Computed values

Task: estimate the r2SCAN result for LiGeTaO5 (C2/c).
Answer: depth of the self-trapped electron's level 1.66 eV and electron self-trapping energy 0.70 eV

Q: What does r2SCAN give for Y3GaO6 (Cmc21)?
A: The depth of the self-trapped electron's level is 2.23 eV, the electron self-trapping energy is 0.46 eV and the depth of the level of an electron self-trapped on Y is 0.00 eV.

Q: What does r2SCAN give for ordered Hf0.875Zr0.125O2 (I-4m2)?
A: The depth of the self-trapped electron's level is 1.82 eV, the electron self-trapping energy is 0.77 eV and the depth of the level of an electron self-trapped on Zr is 1.82 eV.

Task: estimate the r2SCAN result for Ba3SrNb2O9 (P63/m).
Answer: depth of the self-trapped electron's level 1.92 eV, electron self-trapping energy 0.80 eV and self-trapping energy of an electron on a metal or metalloid 0.80 eV

Q: What does r2SCAN give for scheelite-type SrMoO4 (I41/a)?
A: The depth of the self-trapped electron's level is 1.76 eV and the electron self-trapping energy is 0.76 eV.

Q: What does r2SCAN give for Ti3Sb4O12 (Ccc2)?
A: The depth of the self-trapped electron's level is 1.67 eV, the electron self-trapping energy is 0.78 eV and the self-trapping energy of an electron on a metal or metalloid is 0.78 eV.

Q: What does r2SCAN give for schiavinatoite (NbBO4)?
A: The depth of the self-trapped electron's level is 0.58 eV, the electron self-trapping energy is 0.18 eV and the depth of the level of an electron self-trapped on Nb is 0.58 eV.

Task: estimate the r2SCAN result for YBO3 (Cmcm).
Answer: depth of the self-trapped electron's level 1.65 eV, electron self-trapping energy 0.48 eV and depth of the level of an electron self-trapped on Y 1.65 eV

Task: estimate the r2SCAN result for Bi4Zr3O12 (Ccc2).
Answer: depth of the self-trapped electron's level 1.76 eV, electron self-trapping energy 0.17 eV and self-trapping energy of an electron on a metal or metalloid 0.17 eV

Task: estimate the r2SCAN result for orthorhombic La2Ti2O7 (Cmc21).
Answer: depth of the self-trapped electron's level 1.02 eV, electron self-trapping energy 0.31 eV and depth of the level of an electron self-trapped on Ti 1.02 eV

Q: What does r2SCAN give for K2TeO4 (P21/c)?
A: The depth of the self-trapped electron's level is 3.10 eV, the electron self-trapping energy is 1.01 eV and the depth of the level of an electron self-trapped on Te is 0.00 eV.

Q: What does r2SCAN give for nordenskiöldine (CaSn(BO3)2)?
A: The depth of the self-trapped electron's level is 2.44 eV, the electron self-trapping energy is 0.70 eV and the depth of the level of an electron self-trapped on Sn is 2.44 eV.

Task: estimate the r2SCAN result for Ba2Y(BO3)2Cl (P21/m).
Answer: depth of the self-trapped electron's level 1.44 eV and electron self-trapping energy 0.43 eV

Task: estimate the r2SCAN result for Ba3V2O8 (R-3m).
Answer: depth of the self-trapped electron's level 1.74 eV and electron self-trapping energy 0.72 eV

Task: estimate the r2SCAN result for BiTa7O19 (P-6c2).
Answer: depth of the self-trapped electron's level 0.56 eV, electron self-trapping energy 0.20 eV and depth of the level of an electron self-trapped on Ta 0.56 eV

Q: What does r2SCAN give for NdVO4 (I41/amd)?
A: The depth of the self-trapped electron's level is 1.10 eV and the electron self-trapping energy is 0.32 eV.

Task: estimate the r2SCAN result for Li3CuO3 (P42/mnm).
Answer: depth of the self-trapped electron's level 1.17 eV, electron self-trapping energy 0.46 eV and depth of the level of an electron self-trapped on Cu 1.17 eV

Task: estimate the r2SCAN result for Lu2TiO5 (Cmcm).
Answer: depth of the self-trapped electron's level 1.69 eV, electron self-trapping energy 0.75 eV and self-trapping energy of an electron on a metal or metalloid 0.75 eV